DFT results

- amorphous In-Ga-Zn-O (In:Ga:Zn = 1:2:1), O atom (of a hydroxyl; neighbours Ga at 1.93 Å (which has 5 O), In at 2.33 Å (4 O); H at 0.975 Å; 0.98 Å from the defect) at interstitial H (charge -1; as a hydroxyl; nearest metals Ga at 2.5 Å, Ga at 2.6 Å, Zn at 2.6 Å, In at 2.8 Å and Ga at 2.8 Å): r2SCAN ΔSCF (remark: a learned potential made the glass; it may ionize in a larger cell; metals trap two of the electrons, and in HSE06 such forms are almost never as stable as charge +1; without the cell's charged background, about 0.2 eV higher per unit of positive charge) core-level O 1s binding-energy shift (relative to its element's mean in the defect-free film) -0.06 eV
- magnesia (MgO), V_Mg-V_O complex, charge -2, atom: O with 5 Mg at 1.98 to 2.05 Å, 2.2 Å from the defect: r2SCAN ΔSCF (remark: such values missed their lab check) core-level O 1s binding-energy shift (relative to the perfect crystal) -1.45 eV, initial-state part of the O 1s shift (relative to the perfect crystal) -1.53 eV, final-state (screening) part of the O 1s shift (relative to the perfect crystal) 0.08 eV
- rhombohedral LAO, F_O, charge +1, atom: O with 2 Al at 1.82 to 1.89 Å and 4 La at 2.53 to 2.88 Å, 3.8 Å from the defect: HSE06 ΔSCF on r2SCAN geometries (remark: such values missed their lab check) core-level O 1s binding-energy shift (relative to the perfect crystal) 0.35 eV
- amorphous indium-zinc oxide (1:3 In:Zn), O atom (neighbours Zn at 1.96 Å (which has 4 O), Zn at 2.05 Å (4 O), In at 2.07 Å (5 O), Zn at 2.36 Å (5 O), Zn at 2.44 Å (5 O)), defect-free, quenched sample 2: HSE06 ΔSCF on r2SCAN geometries (remark: not checked against measurements; a learned potential made the glass) core-level O 1s binding-energy shift (relative to its element's mean in the defect-free film) 0.08 eV
- α-cristobalite SiO2(101) with 4.9 single silanols per nm², O atom (in C6H17HfN2O2; bonded to H, O and Hf; donating an H bond to O) of the adsorbed product of the step O-Hf(NEtMe)3* + H2O2 → O-Hf(NEtMe)2(OOH)* + HNEtMe (earlier: Hf(NEtMe)4 binds at O-H and loses NEtMe as HNEtMe), coverage 0.61 per nm²: r2SCAN ΔSCF on r2SCAN+rVV10 geometries (remark: not checked against measurements; the product may have lower forms; less sure, as electrons probably drifted into a level that the hole pulls down) core-level O 1s binding-energy shift (relative to O bonded to H and O in gaseous H2O2) -1.90 eV, final-state (screening) part of the O 1s shift (relative to O bonded to H and O in gaseous H2O2) -2.40 eV
- amorphous In-Ga-Zn-O (In:Ga:Zn = 4:2:3), O atom (of a hydroxyl; neighbours In at 2.08 Å (which has 6 O), In at 2.18 Å (5 O), Zn at 2.27 Å (5 O); H at 1.010 Å; 1.01 Å from the defect) at interstitial H (charge +1; as a hydroxyl; nearest metals Zn at 2.5 Å, Zn at 2.5 Å, In at 2.5 Å, Ga at 2.8 Å and Ga at 2.8 Å): HSE06 ΔSCF on r2SCAN geometries (remark: a learned potential made the glass; without the cell's charged background, about 0.2 eV higher per unit of positive charge) core-level O 1s binding-energy shift (relative to its element's mean in the defect-free film) 0.80 eV
- bare Ge(100), with buckled dimers (p(2×2)), O atom (in CO; bonded to C) of reacted Mo(CO)6 (split into C5MoO5 (on Ge) and CO (on Ge)), coverage 0.78 per nm²: r2SCAN ΔSCF on r2SCAN+rVV10 geometries (remark: not checked against measurements; other products may be lower; less sure, as electrons probably drifted into a level that the hole pulls down) core-level O 1s binding-energy shift (relative to O bonded to C in gaseous hexacarbonylmolybdenum) -1.45 eV, final-state (screening) part of the O 1s shift (relative to O bonded to C in gaseous hexacarbonylmolybdenum) -2.50 eV
- monoclinic HfO2(001) slab confined between the (001) faces of two Ti3AlC electrodes, O atom (bonded to 2 Hf at 2.02 to 2.04 Å and 1 La at 2.45 Å; bonded to the added La; 4.9 Å into the monoclinic HfO2(001) from the electrode's outer plane) at La on Hf's site (2.8 Å into the monoclinic HfO2(001) from the electrode's outer plane) in a stack: r2SCAN ΔSCF (remark: atoms' shifts narrowly missed their lab check; one small model of the interface; the stack's own moments are left out; the shift's zero is unsure by a few tenths of an eV) core-level O 1s binding-energy shift (relative to the mean line 3 to 5.5 Å from the metal in the monoclinic HfO2(001) without the defect) -0.62 eV
- SiO2 on (110) silicon (model 2), O atom (bonded to 1 H at 0.96 Å and 1 Si at 1.60 Å with an angle of 127°; 3.5 Å into the amorphous SiO2 from the interface) in a stack: HSE06 ΔSCF (remark: atoms' shifts narrowly missed their lab check; one small model of the interface) core-level O 1s binding-energy shift (relative to the mean line inside the amorphous SiO2) 0.18 eV
- amorphous In-Ga-Zn-O (In:Ga:Zn = 1:4:1), O atom (neighbours Ga at 1.82 Å (which has 4 O), Zn at 1.90 Å (4 O), Ga at 1.92 Å (3 O); 3.29 Å from the defect) at an O vacancy holding one H (charge -1; as H on metal; the missing O was bonded to 1 In and 2 Ga; nearest metals Ga at 1.7 Å, In at 1.8 Å, Ga at 2.3 Å, Ga at 3.2 Å and Ga at 3.3 Å): HSE06 ΔSCF on r2SCAN geometries (remark: not checked against measurements; a learned potential made the glass; metals trap two of the electrons, and in HSE06 such forms are almost never as stable as charge +1; without the cell's charged background, about 0.2 eV higher per unit of positive charge) core-level O 1s binding-energy shift (relative to its element's mean in the defect-free film) -0.63 eV
- amorphous indium-zinc oxide (5:1 In:Zn), O atom (neighbours In at 2.06 Å (which has 6 O), In at 2.09 Å (5 O), In at 2.11 Å (6 O); 2.67 Å from the defect) at an O vacancy holding one H (charge -1; as H on metal; the missing O was bonded to 3 In; nearest metals In at 1.9 Å, In at 2.0 Å, In at 2.4 Å, In at 2.7 Å and Zn at 4.0 Å): r2SCAN ΔSCF (remark: not checked against measurements; a learned potential made the glass; the structure isn't a minimum in HSE06; it may ionize in a larger cell; metals trap two of the electrons, and in HSE06 such forms are almost never as stable as charge +1; without the cell's charged background, about 0.2 eV higher per unit of positive charge) core-level O 1s binding-energy shift (relative to its element's mean in the defect-free film) -0.93 eV
- amorphous InGaZnO4 of low density (4.75 g/cm³), O atom (of a hydroxyl; neighbours Zn at 2.03 Å (which has 4 O), Zn at 2.09 Å (4 O), In at 2.15 Å (5 O); H at 0.980 Å; 0.98 Å from the defect) at interstitial H (charge +1; as a hydroxyl; nearest metals Zn at 2.4 Å, In at 2.5 Å, Zn at 2.8 Å, Zn at 2.9 Å and Ga at 3.2 Å): HSE06 ΔSCF on r2SCAN geometries (remark: a learned potential made the glass; includes a lasting rearrangement of the glass; without the cell's charged background, about 0.2 eV higher per unit of positive charge) core-level O 1s binding-energy shift (relative to its element's mean in the defect-free film) 1.39 eV
- (0001)-oriented wurtzite-phase ZnO, surface-hydroxylated to 5.6 bridging OH groups/nm², O atom (bonded to H and C, and to Zn of the surface; donating an H bond to O) of intact adsorbed MeOH, coverage 0.92 per nm²: r2SCAN ΔSCF on r2SCAN+rVV10 geometries (remark: not checked against measurements; the slab has an unscreened polarization field; a bond of the surface opens) core-level O 1s binding-energy shift (relative to O bonded to H and C in gaseous MeOH) -3.09 eV, initial-state part of the O 1s shift (relative to O bonded to H and C in gaseous MeOH) -0.74 eV, final-state (screening) part of the O 1s shift (relative to O bonded to H and C in gaseous MeOH) -2.35 eV
- α-aluminum oxide, C_O, charge +2, atom: O with 1 C at 1.60 Å and 3 Al at 1.91 to 1.98 Å, 1.6 Å from the defect: HSE06 ΔSCF on r2SCAN geometries (remark: such values missed their lab check) core-level O 1s binding-energy shift (relative to the perfect crystal) 2.21 eV
- distorted form of the adsorbate-free c-TaN(100) surface, O atom (bonded to C, and to Ta of the surface) of intact adsorbed HCOOH, coverage 0.65 per nm²: PBEsol ΔSCF on r2SCAN+rVV10 geometries (remark: not checked against measurements; the thin slab distorts; the surface is metastable, as it has a lower form; the slab is probably too thin, so it may be 0.4 eV off; at best metastable, as a reacted form is lower) core-level O 1s binding-energy shift (relative to O bonded to C in gaseous HCOOH, after adding the adsorbate-free surface's work function) -3.66 eV
- amorphous indium-gallium oxide (1:1 In:Ga), O atom (neighbours In at 2.18 Å (which has 6 O), In at 2.21 Å (6 O), In at 2.28 Å (7 O), In at 2.30 Å (6 O)), defect-free, quenched sample 4: HSE06 ΔSCF on r2SCAN geometries (remark: not checked against measurements; a learned potential made the glass) core-level O 1s binding-energy shift (relative to its element's mean in the defect-free film) -0.15 eV